Sr2Mg(BO3)2 (space group R-3m) / r2SCAN meta-GGA / mean Bader basin volume (Sr): 15.9 Å³ / mean Bader basin volume (Mg): 4.5 Å³ / mean Bader basin volume (B): 1.5 Å³ / mean Bader basin volume (O): 14.1 Å³
Sr8CuAu2 (space group C2/m) / r2SCAN meta-GGA / field gradient Vzz (Cu): -1.57 ×10²¹ V/m² / field gradient's asymmetry (Cu): 0.65 / quadrupole coupling size (Cu): 8.37 MHz / highest NQR line (Cu): 4.47 MHz
ZnRe2O8 (zinc perrhenate) (space group P-3m1) / r²SCAN+rVV10 / distance to the next valence band: 0.00 eV
Ca8 Ga2 Zn1 (space group C2/m) / r2SCAN meta-GGA / interband ε2 (3 eV): 5.4 / interband ε2 (5 eV): 3.2
Gd1 K1 Po2 (space group R-3m) / r²SCAN+rVV10 / energy above hull: 0.0 meV/atom / cohesive energy: 3.89 eV/atom / density: 6.73 g/cm³ / formation energy with spin-orbit coupling: -1.263 eV/atom
Hf5 Sb6 Zr5 (space group Amm2) / r2SCAN meta-GGA / states at the Fermi level per eV per atom of its element (Hf 5d): 0.79 / states at the Fermi level per eV per atom of its element (Zr 4d): 1.16 / states at the Fermi level per eV per atom of its element (Sb 5s): 0.011 / states at the Fermi level per eV per atom of its element (Sb 5p): 0.092
C5H11NO2S (space group C2/c) / r²SCAN+rVV10 / mean Bader charge (C): 0.37 e / mean Bader charge (H): 0.17 e / mean Bader charge (O): -1.28 e / mean Bader charge (N): -1.19 e / mean Bader charge (S): -0.03 e
K2 O26 Pd1 S8 (space group P-1) / r2SCAN meta-GGA / gap slope with pressure: 21.3 meV/GPa / calculated gap slope with log volume: -0.29 eV / calculated least direct gap slope with log volume: -0.30 eV / hydrostatic bulk modulus: 13.5 GPa
Cs1 O2 P1 S1 (space group P2_1/c) / r²SCAN shifted to the HSE06 gap / refractive index at 589 nm (at 7° from a): 1.69 / refractive index at 589 nm (along b): 1.71 / refractive index at 589 nm (nearly perpendicular to the ab plane): 1.73
Al1 C2 Ge1 Hf4 (space group P-6m2) / r2SCAN meta-GGA / resistivity times mean free path along worst axis: 23.1 ×10⁻¹⁶ Ω m²
As3 La2 Pd6 (space group P-62m) / r2SCAN meta-GGA / mean Bader charge (La): 1.64 e / mean Bader charge (Pd): -0.35 e / mean Bader charge (As): -0.40 e
Tl3Sr2UTe6 (space group C2/m) / r²SCAN+rVV10 / formation energy: -1.1 eV per atom
Au1 Cs1 O2 (space group Cmcm) / r2SCAN meta-GGA / mean Bader charge (Cs): 0.88 e / mean Bader charge (Au): 1.06 e / mean Bader charge (O): -0.97 e
In1 Mo1 O6 Sr2 (space group I4/mmm) / r²SCAN+U shifted to the HSE06 gap / calculated onset above band gap: 1.65 eV / onset of direct absorption at 10 per μm: 3.36 eV / direct absorption at 589 nm: 0.62 per μm / efficiency of an ideal solar cell 0.5 μm thick by direct absorption: 4.8 %
Ba1 Cu4 P2 Sn1 (space group P4/mmm) / r2SCAN meta-GGA / electrons per atom (filled shells, Ba 5p): 6.0 / band centre from the Fermi level (filled shells, Ba 5p): -13.70 eV / electrons per atom (filled shells, Cu 3d): 9.7 / band centre from the Fermi level (filled shells, Cu 3d): -3.30 eV / electrons per atom (filled shells, Sn 5s): 1.6 / band centre from the Fermi level (filled shells, Sn 5s): -7.54 eV
Sr2MgAl2 (space group Immm) / r2SCAN meta-GGA / interband ε2 (3 eV): 6.8 / interband ε2 (5 eV): 3.3